Compound	Symmetry	Theory	Modulus of rigidity [GPa]	Young's modulus [GPa]
NaTaN2	I-42d	r²SCAN	38	97
La3SnSi	Cmmm	r2SCAN+rVV10	31	78